Computed values

| formula | space group | case | method | remark | result |
|---|---|---|---|---|---|
| HgMg3Zn2S4Se2 | Cm | - | DFT-PBE | - | orientationally averaged effective hole mass (harmonic average) 0.485 m0; HgZn5S4Se2–HgMg5S4Se2 mixing energy (Cm endmembers as reference) 10.50 meV/atom |
| Al3Ga3AsP5 | Cm, #8 | - | DFT-PBEsol | - | orientationally averaged effective hole mass (harmonic average) 0.259 m0; GaAlAs2–GaAlP2 mixing energy (P1 endmembers as reference) 3.553 meV/atom |
| WCu2S2Se2 | Cmm2, #35 | nanosheet, 2 layers | PBEsol+U | - | orientationally averaged effective hole mass (harmonic average) 0.628 m0 |
| Sb8S6TeSe5 | Pm, #6 | - | PBE+D3(BJ) | - | orientationally averaged effective hole mass (harmonic average) 0.570 m0; Sb4S3Se3–Sb4S3Te3 mixing energy (P21/m endmembers as reference) 1.644 meV/atom |
| ZnLi2Ge2O6 | P2, #3 | - | RPBE | - | orientationally averaged effective hole mass (harmonic average) 4.375 m0 |
| SrPb2MgNb2O9 | P-3m1 | - | DFT-PBE | doubtful | orientationally averaged effective hole mass (harmonic average) 1.668 m0 |
| bismuthinite (bismuth sulfide) | - | nanosheet, 2 layers | r²SCAN+D3(BJ) | - | orientationally averaged effective hole mass (harmonic average) 2.083 m0 |
| Al6As4SbP | C222, #21 | - | DFT-PBEsol | - | orientationally averaged effective hole mass (harmonic average) 0.247 m0; Hill-averaged shear modulus G_H 38.07 GPa; Young's modulus (Voigt–Reuss–Hill average) 96.81 GPa; maximum zone-centre phonon frequency ω_max of the modelled cell 411.8 cm-1; Al3As2Sb–Al3As2P mixing energy (I-4m2 endmembers as reference) 3.361 meV/atom; Hill-averaged Poisson ratio 0.271 |
| HfZrO4 | I-4m2 | - | GLLB-SC | - | orientationally averaged effective hole mass (harmonic average) 1.312 m0 |
| ordered Sn0.5Si0.5O2 | C2221, #20 | - | DFT-PBE | - | orientationally averaged effective hole mass (harmonic average) 4.204 m0; Hill-averaged shear modulus G_H 17.37 GPa; Young's modulus (Voigt–Reuss–Hill average) 36.13 GPa; maximum zone-centre phonon frequency ω_max of the modelled cell 1022 cm-1 |
| selenium disulfide | C2, #5 | - | r²SCAN+D3(BJ) | doubtful: it relaxed to a cell whose proportions differ from the given one's by over 8% | orientationally averaged effective hole mass (harmonic average) 0.628 m0; ΔH_mix from the P3221 end members Se and S 24.25 meV/atom |
| Al6AsP2Sb3 | Cm | - | DFT-PBEsol | - | orientationally averaged effective hole mass (harmonic average) 0.202 m0 |
| SrBaF2Cl2 | Imma, #74 | - | PBE+D3 | - | orientationally averaged effective hole mass (harmonic average) 1.467 m0; SrFCl–BaFCl mixing energy (P4/nmm endmembers as reference) 13.50 meV/atom |
| Cs2CdHgCl6 | Fm-3m | - | DFT-PBEsol | doubtful | orientationally averaged effective hole mass (harmonic average) 0.516 m0 |
| Sr2F3Cl | R3m, #160 | - | PBE+D3(BJ) | doubtful | orientationally averaged effective hole mass (harmonic average) 2.857 m0 |
| Hf2SnZrSi2O12 | C2, #5 | - | DFT-PBEsol | doubtful | orientationally averaged effective hole mass (harmonic average) 3.073 m0 |
| ordered K0.4Na0.6Cl | I4/mmm, #139 | - | DFT-r2SCAN | - | orientationally averaged effective hole mass (harmonic average) 2.356 m0; Hill-averaged shear modulus G_H 12.77 GPa; Young's modulus (Voigt–Reuss–Hill average) 32.15 GPa; elastic stiffness c11 37.20 GPa; elastic stiffness c12 20.22 GPa |
| SnHfSrBaO6 | I-4, #82 | - | DFT-PBEsol | doubtful | orientationally averaged effective hole mass (harmonic average) 1.418 m0 |
| AlGaCl6 | C2 | - | r²SCAN+rVV10 | - | orientationally averaged effective hole mass (harmonic average) 1.677 m0 |
| Al3GaZnMgO8 | R3m, #160 | - | DFT-PBEsol | doubtful | orientationally averaged effective hole mass (harmonic average) 1.285 m0 |
| GaB3P4 | P-43m, #215 | - | DFT-PBEsol | - | orientationally averaged effective hole mass (harmonic average) 0.239 m0; Hill-averaged shear modulus G_H 110.9 GPa; Young's modulus (Voigt–Reuss–Hill average) 262.8 GPa; maximum zone-centre phonon frequency ω_max of the modelled cell 710.6 cm-1; GaP–BP mixing energy (F-43m endmembers as reference) 208.6 meV/atom; Hill-averaged Poisson ratio 0.184 |
| TaRb2CsO8 | I-42m, #121 | - | optB86b-vdW | - | orientationally averaged effective hole mass (harmonic average) 4.591 m0; Rb3TaO8–Cs3TaO8 mixing energy (I-42m endmembers as reference) 2.614 meV/atom |
| CuAgLi4Sb2 | R3m, #160 | - | vdW-DF-C09 | - | orientationally averaged effective hole mass (harmonic average) 0.102 m0 |
| ordered MoSe1.5Te0.5 | Cm, #8 | - | DFT (LDA) | - | orientationally averaged effective hole mass (harmonic average) 0.993 m0 |